Calculated properties

formula; symmetry; system; method; total magnetic moment per atom [μB per atom]
intermetallic NiFe5Pt2; Cmmm, no. 65; -; WC; 1.9
calcium chromium oxide (Ca2CrO4); I4/mmm, no. 139; -; PBE; 0.3
MnFePt2; Pmmm; +0.8% uniaxial strain along [010]; PBE; 0.0
MnCrS2Br2; -; 2D slab, constrained to the CoCrS2Br2 lattice; PBEsol; 1.0
intermetallic RuCoNi; P3m1, no. 156; -; PBEsol; 0.7
K2ReF4Cl2; P4/mmm, no. 123; at 6 GPa; r2SCAN; 0.2
MnMgCl2Br2; C2/m, no. 12; -; r²SCAN0; 0.8
lanthanum manganese tin oxide (La2MnSnO6); Fm-3m, no. 225; at 10 GPa; PBE; 0.5
NiPS3 (nickel phosphorus trisulfide); C2/m, no. 12; +5.4% shear, axes [010] and [001]; optB88-vdW; 0.0
Ag2MnSnO4; Pc; -; PBE+U; 0.0
gadolinium yttrium bromide (GdYBr6); -; 2D slab, biaxial in-plane strain ε = +1%; PBE; 0.9
vanadium tin sulfide (VSn2S6); P-3m1, no. 164; +2% (0001) biaxial strain; LDA; 0.1